DFT results

Ag in place of one N atom 4.3 Å below the TiN(100) surface; rev-vdW-DF2; vertical position of Ag above the clean surface's outermost atoms: -4.17 Å; shift of Ag from its lattice site: 0.13 Å; shortest d(Ag–Ti): 2.35 Å; q_Bader(Ag): -0.77 e; maximal displacement magnitude among host atoms: 0.43 Å